Compound	Symmetry	Method	Result
tetragonal CoMg3O4	I4/mmm	r2SCAN+U	density 4.33 g/cm³; energy above competing phases -2 meV/atom
monoclinic Ca2Pd5Zn12	Cm	r2SCAN	formation energy -0.4 eV/atom